Zn11SnTe8Se4 (P1) | r²SCAN+rVV10 | volume 26.9 Å³ per atom
YMo3O11 (P21) | r²SCAN+U | volume 14.4 Å³ per atom
BaFeGe2Mn4Sb (P4/mmm, tetragonal) | r²SCAN | volume 19.9 Å³ per atom
CsN35Si14Ta14 (P-6, hexagonal) | r²SCAN | volume 13.0 Å³ per atom
In5Al7N7 (Cm) | r²SCAN | volume 14.7 Å³ per atom
As8Pt21 (Fm-3m, cubic) | r²SCAN+rVV10 | volume 16.0 Å³ per atom
Ge3Y2 (Fmmm, orthorhombic) | r²SCAN | volume 22.4 Å³ per atom
Ca2Ta8C9 (R-3m) | revTPSS | volume 12.4 Å³ per atom
O48Sn15TeTi8 (Cmm2, orthorhombic) | HSE | volume 11.5 Å³ per atom
HgBe4S5 (I-4) | r²SCAN+rVV10 | volume 16.1 Å³ per atom
CaHf2O6Sr (R-3, rhombohedral) | r²SCAN | volume 14.1 Å³ per atom
AuCa2Cu6O24Pt7 (P-1, triclinic) | r²SCAN+U | volume 10.6 Å³ per atom